one lead atom on an unsupported 1T-phase HfSe2 monolayer with one selenium vacancy on the upper side, at the first-order saddle point of the penetration path | r2SCAN+rVV10 (remark: the spin state depends on the k-mesh) | Hirshfeld moment of Pb 0.00 μB | net spin moment 0.0 μB